Simulation summary

N-vacancy defect near the interface between Al2O3 and Al0.25Ga0.75N(0001), 6.1 Å into the Al0.25Ga0.75N from interface 2, the N face, (000-1), of Al0.25Ga0.75N against Al2O3, at a site bonded to 4 Ga, Fermi level at the VBM of Al0.25Ga0.75N, against N2 molecules by HISS (remark: one site in one model; not converged with the cell's size; not checked against measurements) → formation energy (charge +3) -2.28 eV